First-principles data

According to PET-OMat-S (machine-learned potential), TiMoAs$_2$ (Pmc2$_1$, #26) has an atomic volume of 16.8 Å^3/atom.